Simulation summary

GeSb2Se2Te2 (space group R3m), neutral Se vacancy (6-fold site), 28-atom cell, from the pure elements by optB86b-vdW (remark: doubtful: it includes the strain energy of another functional's geometry) → energy of formation 1.84 eV
WZ AlAs, (101̄0) facet, 14.0 Å thick by HSE03 → calculated VBM–CBM gap 2.01 eV [measured: bulk AlAs (F-43m): band gap = 2.2 eV (298 K)]
Ga6Te3Se2S, sheet by PBE+D3(BJ) (remark: doubtful: it includes the strain energy of another functional's geometry) → enthalpy of mixing from the two-dimensional end members Ga₂TeSe and Ga₂TeS of the same structure type -1.828 meV/atom
ordered Ru₂Ge₀.₅Si₀.₅ (space group Pmn2₁) by PBEsol → heat of formation -0.27 eV per atom
K2HgO2 (space group I4/mmm), (100) surface, 7.8 Å film by PBEsol → ionization energy 2.85 eV
HfZrTi₆O₁₆ (space group P1) by MACE-MPA-0+D3(BJ) (machine-learned potential) (remark: doubtful: the cells may differ in a second way, such as a distortion that only some of them made, so their differences needn't come from the stated change) → average volume per atom 12.3 Å^3/atom
Sc2In3AlN6 (space group P2/m) by r²SCAN → effective mass of electrons 0.17 m_e
WNbO4 (space group Cmmm), (010) surface, 7.0 Å film by optB88-vdW (remark: doubtful: it includes the strain energy of another functional's geometry) → E_surf 1.33 J m-2
Ag (space group Fm3̄m), (111) facet, 4.7 Å thick by rev-vdW-DF2 (remark: doubtful) → density of states within about 0.2 eV of the Fermi energy 0.297 states/eV per atom
Fe₄CoNi₃Al₈ (space group Pm3̄m) by PBE → average volume per atom 11.8 Å^3/atom
ilmenite NiTiO3 (space group R-3), (0001) surface, 18.1 Å film by LDA → work function φ 7.02 eV
CdHgSeTe (space group R3m), (112̄0) facet, 4.6 Å thick by PW91 → ionization energy 5.39 eV
θ-TaN (space group P6̄m2), (112̄0) facet, 7.3 Å thick by PBEsol → E_surf 3.45 J m-2
ordered Ba₀.₅Sr₀.₅Cl₂ (space group P4/mmm), (101) facet, 16.3 Å thick by HSE06@PBE → ionization energy 8.12 eV
SnGe4SiN8 (space group C2/m) by LDA (remark: doubtful: it includes the strain energy of another functional's geometry) → heat of formation -0.38 eV per atom
VPtSi, (110) film, about 8 Å thick (on the ordered crystal's own axes), with Pb for the outermost Si by PBE → conduction band minimum below the vacuum level 4.37 eV
LiSbSe₂ (space group P2₁/m), (010) facet, 11.5 Å thick by rev-vdW-DF2 (remark: doubtful: it includes the strain energy of another functional's geometry) → E_surf 0.23 J m-2
TaNb2Al9 (space group Immm), (001) surface, 5.7 Å film by r²SCAN → E_surf 2.15 J m-2
BeZnO₂ (space group P3m1), (112̄0) facet, 5.9 Å thick by HSE06@PBE → conduction band minimum below the vacuum level 3.29 eV
ScInAl₂O₆ (space group Cm) by PBE (remark: doubtful: it includes the strain energy of another functional's geometry) → heat of formation -2.72 eV per atom
YNbO₄ (space group P2₁), (100) facet, 10.2 Å thick by PBEsol → conduction band minimum below the vacuum level 4.07 eV
MgS (space group P6₃mc), (101̄0) facet, 10.5 Å thick by PBE → E_surf 0.86 J m-2
BiAlO3 (space group C2/m), (100) surface, 11.8 Å film by PW91 → conduction band minimum below the vacuum level 3.48 eV
Zr₃TaC₄ (space group Pm3̄m) by PBEsol → density of states within about 0.4 eV of the Fermi energy 0.220 states/eV per atom, shear modulus (VRH average) 191.2 GPa, Hill-averaged Young's modulus 461.8 GPa, Poisson's ratio (Hill) 0.207, longitudinal wave velocity of the polycrystalline aggregate 7.780 km s⁻¹, polycrystalline shear wave velocity 4.728 km s⁻¹